DFT results

vdW-DF2 predicts that adsorbed ClF3 on clean TiN(100) (coverage 0.86 per nm², reacted: split into Cl (on Ti) and 3 × F (on Ti), 3 Cl-F bonds opened) has a closest bonding distance of adsorbate F to surface Ti of 1.82 Å.